First-principles data

At the PBE+D3(BJ) level, INbP [No. 187] shows a DOS near E_F (about ±0.2 eV) of 0.600 states/eV per atom.
At the LDA level, ordered Ge₀.₇₅Sn₀.₂₅ [No. 115] ((100) plane strained biaxially by -2%) shows a DOS near E_F (about ±0.2 eV) of 0.055 states/eV per atom, an E_strain of 8.296 meV per atom and a direction-averaged in-plane stress σ_ip (positive for tension) of -2.707 GPa.
At the optB88-vdW level, C₂PbSi₂Sn [No. 44] shows a DOS near E_F (about ±0.2 eV) of 0.194 states/eV per atom.
At the PBE level, Fe₃PtS₂Si [No. 166] shows a DOS near E_F (about ±0.2 eV) of 0.816 states/eV per atom, a spin polarization around the Fermi energy of -34.07 % and a largest on-site spin moment of 1.774 μ_B.
According to TPSS, CSi₇ [No. 6] (uniaxial [100] strain of -4.5%) has a DOS near E_F (about ±0.2 eV) of 0.076 states/eV per atom.
According to PBE, Ge₃Ni₃PtSi [No. 6] has a DOS near E_F (about ±0.2 eV) of 0.353 states/eV per atom, a shear modulus (VRH average) of 60.36 GPa, a VRH-averaged elastic modulus E of 157.7 GPa, a Voigt-Reuss-Hill Poisson ratio ν_VRH of 0.307, a longitudinal wave speed c_L in a polycrystal of 4.929 km s⁻¹ and a transverse sound velocity v_t of the polycrystalline aggregate of 2.602 km s⁻¹.
At the LDA level, CS₂Ti₂ [No. 139] shows a DOS near E_F (about ±0.2 eV) of 0.316 states/eV per atom.
According to WC, D019 SnTi₃ [No. 194] (9 GPa) has a DOS near E_F (about ±0.2 eV) of 0.968 states/eV per atom.
At the LDA level, TiSn2Se6 [R-3] shows a DOS near E_F (about ±0.2 eV) of 0.491 states/eV per atom.
At the LDA level, Fe₃Co₂Pd intermetallic [No. 123] shows a DOS near E_F (about ±0.2 eV) of 0.734 states/eV per atom, a spin polarization around the Fermi energy of -57.86 % and a largest on-site spin moment of 2.827 μ_B.
According to r2SCAN, Pd₄AuAgSn₄ intermetallic [No. 6] has a DOS near E_F (about ±0.2 eV) of 0.305 states/eV per atom.
According to PBE, Co₃Pd intermetallic [No. 47] has a DOS near E_F (about ±0.2 eV) of 0.995 states/eV per atom, a mean Fermi speed of 2.999 10⁵ m/s, a spin polarization around the Fermi energy of -71.94 % and a largest on-site spin moment of 1.800 μ_B.